At the DFT (r2SCAN) level, Ac2O3 (actinium(III) oxide) (#164) shows an actinium 6d occupation number per atom of 1.1, an Ac 6d-band center vs. VBM (occupied states) of -1.72 eV, an actinium 5f occupation number per atom of 0.4, an Ac 5f-band center vs. VBM (occupied states) of -1.14 eV, an oxygen 2p occupation number per atom of 4.7 and an O 2p-band center vs. VBM (occupied states) of -1.18 eV. At the DFT (r2SCAN) level, ordered Hg0.2Cd0.8O (#12) shows an imaginary dielectric function ε_2 (interband only) at 3 eV of 4.0 and an imaginary dielectric function ε_2 (interband only) at 5 eV of 4.7. According to r2SCAN+rVV10, C12H6CdF2N2O4 (C2/c) has a formation energy of -0.46 eV per atom. At the DFT (r2SCAN) level, La2NiAu (Pmn21) shows a wavelength of the dip in R(λ) of 480 nm and a reflectance at the dip of 53 %.